Simulation summary

GeAs4Se7 (P-3m1) | HSE06 with spin–orbit coupling | intrinsic conductivity per unit relaxation time (σ/τ) at T = 600 K: 0.013 ×10¹⁸ per Ω m s | intrinsic conductivity per unit relaxation time (σ/τ) at T = 900 K: 0.17 ×10¹⁸ per Ω m s
AgCuCdSiS4 (I-4) | r2SCAN with spin–orbit coupling (remark: The undoped crystal's own electrons and holes change the coefficient by 10 μV/K or more up to 10¹⁸ per cm³ at 900 K, and the second set's often at heavier doping and lower temperature too. Those values hang on the gap, and on giving electrons and holes the same relaxation time. r2SCAN usually makes a gap too narrow. HSE06 gives these bands a gap of 2.10 eV) | intrinsic conductivity per unit relaxation time (σ/τ) at T = 900 K: 0.0045 ×10¹⁸ per Ω m s
orthorhombic F6 Ga1 In3 (Fmmm) | r2SCAN with spin–orbit coupling (remark: The undoped crystal's own electrons and holes change the coefficient by 10 μV/K or more up to 10¹⁸ per cm³ at 900 K, and the second set's often at heavier doping and lower temperature too. Those values hang on the gap, and on giving electrons and holes the same relaxation time. r2SCAN usually makes a gap too narrow. HSE06 gives these bands a gap of 1.83 eV) | intrinsic conductivity per unit relaxation time (σ/τ) at T = 900 K: 0.0049 ×10¹⁸ per Ω m s
tetragonal Ge1 Hg1 Te4 Tl2 (I4̄2m) | r2SCAN with spin–orbit coupling (remark: The undoped crystal's own electrons and holes change the coefficient by 10 μV/K or more up to 10¹⁹ per cm³ at 300 K, up to 10²⁰ at 600 K and up to 10²⁰ at 900 K, and the second set's often at heavier doping and lower temperature too. Those values, of which some even have their sign reversed, hang on the gap, and on giving electrons and holes the same relaxation time. r2SCAN usually makes a gap too narrow. HSE06 gives these bands a gap of 0.32 eV) | intrinsic conductivity per unit relaxation time (σ/τ) at T = 300 K: 0.26 ×10¹⁸ per Ω m s | intrinsic conductivity per unit relaxation time (σ/τ) at T = 600 K: 1.7 ×10¹⁸ per Ω m s | intrinsic conductivity per unit relaxation time (σ/τ) at T = 900 K: 4.2 ×10¹⁸ per Ω m s
monoclinic Cu2 Ge1 S2 Te2 Zn1 (C2) | r2SCAN with spin–orbit coupling (remark: The undoped crystal's own electrons and holes change the coefficient by 10 μV/K or more up to 10¹⁹ per cm³ at 600 K and up to 10²⁰ at 900 K, and the second set's often at heavier doping and lower temperature too. Those values, of which some even have their sign reversed, hang on the gap, and on giving electrons and holes the same relaxation time. r2SCAN usually makes a gap too narrow. HSE06 gives these bands a gap of 0.93 eV) | σ/τ in the direction of maximum conductivity at zero doping and T = 300 K: 0.0026 ×10¹⁸ per Ω m s | σ/τ in the direction of maximum conductivity at zero doping and T = 600 K: 0.21 ×10¹⁸ per Ω m s | σ/τ in the direction of maximum conductivity at zero doping and T = 900 K: 1.3 ×10¹⁸ per Ω m s | second-largest eigenvalue of the σ/τ tensor at zero doping and 300 K: 0.0025 ×10¹⁸ per Ω m s | second-largest eigenvalue of the σ/τ tensor at zero doping and 600 K: 0.21 ×10¹⁸ per Ω m s | second-largest eigenvalue of the σ/τ tensor at zero doping and 900 K: 1.2 ×10¹⁸ per Ω m s
tetragonal indium monoxide (InO) (I4/mmm) | HSE06 with spin–orbit coupling | relaxation-time-normalized electrical conductivity of the undoped crystal parallel to the a axis at 900 K: 0.00014 ×10¹⁸ per Ω m s | intrinsic c-axis conductivity normalised by the relaxation time τ at 900 K: 0.00055 ×10¹⁸ per Ω m s
CrB-type vanadium monoboride | HSE06 with spin–orbit coupling | relaxation-time-normalized electrical conductivity of the undoped crystal parallel to the a axis at 300 K: 270 ×10¹⁸ per Ω m s | relaxation-time-normalized electrical conductivity of the undoped crystal parallel to the a axis at 600 K: 270 ×10¹⁸ per Ω m s | relaxation-time-normalized electrical conductivity of the undoped crystal parallel to the a axis at 900 K: 270 ×10¹⁸ per Ω m s | intrinsic electrical conductivity in the b direction divided by the relaxation time at 300 K: 400 ×10¹⁸ per Ω m s | intrinsic electrical conductivity in the b direction divided by the relaxation time at 600 K: 400 ×10¹⁸ per Ω m s | intrinsic electrical conductivity in the b direction divided by the relaxation time at 900 K: 400 ×10¹⁸ per Ω m s
monoclinic Ga2 Se1 Te2 (Cc) | HSE06 with spin–orbit coupling | σ/τ in the direction of maximum conductivity at zero doping and T = 900 K: 0.00016 ×10¹⁸ per Ω m s | second-largest eigenvalue of the σ/τ tensor at zero doping and 900 K: 0.00014 ×10¹⁸ per Ω m s | undoped σ/τ along the least conducting axis at 900 K: 8.2e-05 ×10¹⁸ per Ω m s
monoclinic Ag2 Hg1 S2 Sn1 Te2 (C2) | HSE06 with spin–orbit coupling | σ/τ in the direction of maximum conductivity at zero doping and T = 300 K: 1.4e-05 ×10¹⁸ per Ω m s | σ/τ in the direction of maximum conductivity at zero doping and T = 600 K: 0.012 ×10¹⁸ per Ω m s | σ/τ in the direction of maximum conductivity at zero doping and T = 900 K: 0.15 ×10¹⁸ per Ω m s | second-largest eigenvalue of the σ/τ tensor at zero doping and 300 K: 1.1e-05 ×10¹⁸ per Ω m s | second-largest eigenvalue of the σ/τ tensor at zero doping and 600 K: 0.0099 ×10¹⁸ per Ω m s | second-largest eigenvalue of the σ/τ tensor at zero doping and 900 K: 0.13 ×10¹⁸ per Ω m s
AgHg2BSe4 (I-4) | r2SCAN with spin–orbit coupling (remark: The undoped crystal's own electrons and holes change the coefficient by 10 μV/K or more up to 10¹⁸ per cm³ at 300 K, up to 10¹⁹ at 600 K and up to 10²⁰ at 900 K, and the second set's often at heavier doping and lower temperature too. Those values, of which some even have their sign reversed, hang on the gap, and on giving electrons and holes the same relaxation time. r2SCAN usually makes a gap too narrow. HSE06 gives these bands a gap of 0.59 eV) | relaxation-time-normalized electrical conductivity of the undoped crystal parallel to the a axis at 300 K: 0.18 ×10¹⁸ per Ω m s | relaxation-time-normalized electrical conductivity of the undoped crystal parallel to the a axis at 600 K: 1.0 ×10¹⁸ per Ω m s | relaxation-time-normalized electrical conductivity of the undoped crystal parallel to the a axis at 900 K: 2.4 ×10¹⁸ per Ω m s | intrinsic c-axis conductivity normalised by the relaxation time τ at 300 K: 0.084 ×10¹⁸ per Ω m s | intrinsic c-axis conductivity normalised by the relaxation time τ at 600 K: 0.53 ×10¹⁸ per Ω m s | intrinsic c-axis conductivity normalised by the relaxation time τ at 900 K: 1.4 ×10¹⁸ per Ω m s
orthorhombic Ag2 Ge1 Te3 (Cmc2₁) | HSE06 with spin–orbit coupling | intrinsic c-axis conductivity normalised by the relaxation time τ at 300 K: 0.00024 ×10¹⁸ per Ω m s | intrinsic c-axis conductivity normalised by the relaxation time τ at 600 K: 0.044 ×10¹⁸ per Ω m s | intrinsic c-axis conductivity normalised by the relaxation time τ at 900 K: 0.35 ×10¹⁸ per Ω m s
tetragonal As1 Bi1 Ca4 O1 (I4mm) | HSE06 with spin–orbit coupling | relaxation-time-normalized electrical conductivity of the undoped crystal parallel to the a axis at 600 K: 1.4e-05 ×10¹⁸ per Ω m s | relaxation-time-normalized electrical conductivity of the undoped crystal parallel to the a axis at 900 K: 0.0017 ×10¹⁸ per Ω m s | intrinsic c-axis conductivity normalised by the relaxation time τ at 600 K: 2.2e-06 ×10¹⁸ per Ω m s | intrinsic c-axis conductivity normalised by the relaxation time τ at 900 K: 0.00028 ×10¹⁸ per Ω m s
monoclinic zirconium pentatelluride (ZrTe₅) (Cm) | r2SCAN with spin–orbit coupling (remark: The undoped crystal's own electrons and holes change the coefficient by 10 μV/K or more up to 10¹⁸ per cm³ at 300 K, up to 10¹⁹ at 600 K and up to 10²⁰ at 900 K, and the second set's often at heavier doping and lower temperature too. Those values hang on the gap, and on giving electrons and holes the same relaxation time. r2SCAN usually makes a gap too narrow. HSE06 gives these bands a gap of 0.29 eV) | undoped σ/τ along the least conducting axis at 300 K: 0.0083 ×10¹⁸ per Ω m s | undoped σ/τ along the least conducting axis at 600 K: 0.14 ×10¹⁸ per Ω m s | undoped σ/τ along the least conducting axis at 900 K: 0.46 ×10¹⁸ per Ω m s
Ge4TeSe3 (Pmn21) | r2SCAN with spin–orbit coupling (remark: The undoped crystal's own electrons and holes change the coefficient by 10 μV/K or more up to 10¹⁸ per cm³ at 600 K and up to 10¹⁹ at 900 K, and the second set's often at heavier doping and lower temperature too. Those values hang on the gap, and on giving electrons and holes the same relaxation time. r2SCAN usually makes a gap too narrow. HSE06 gives these bands a gap of 0.81 eV) | intrinsic conductivity per unit relaxation time (σ/τ) at T = 300 K: 1.6e-05 ×10¹⁸ per Ω m s | intrinsic conductivity per unit relaxation time (σ/τ) at T = 600 K: 0.024 ×10¹⁸ per Ω m s | intrinsic conductivity per unit relaxation time (σ/τ) at T = 900 K: 0.37 ×10¹⁸ per Ω m s
orthorhombic Ag2 Ge1 Hg1 S2 Te2 (Fmm2) | HSE06 with spin–orbit coupling | intrinsic c-axis conductivity normalised by the relaxation time τ at 300 K: 0.00025 ×10¹⁸ per Ω m s | intrinsic c-axis conductivity normalised by the relaxation time τ at 600 K: 0.049 ×10¹⁸ per Ω m s | intrinsic c-axis conductivity normalised by the relaxation time τ at 900 K: 0.34 ×10¹⁸ per Ω m s
orthorhombic Ge1 Se1 Te3 Zr1 (Cmc2₁) | r2SCAN with spin–orbit coupling (remark: The undoped crystal's own electrons and holes change the coefficient by 10 μV/K or more up to 10¹⁸ per cm³ at 600 K and up to 10¹⁹ at 900 K, and the second set's often at heavier doping and lower temperature too. Those values hang on the gap, and on giving electrons and holes the same relaxation time. r2SCAN usually makes a gap too narrow. HSE06 gives these bands a gap of 0.84 eV) | intrinsic c-axis conductivity normalised by the relaxation time τ at 300 K: 3.4e-05 ×10¹⁸ per Ω m s | intrinsic c-axis conductivity normalised by the relaxation time τ at 600 K: 0.020 ×10¹⁸ per Ω m s | intrinsic c-axis conductivity normalised by the relaxation time τ at 900 K: 0.19 ×10¹⁸ per Ω m s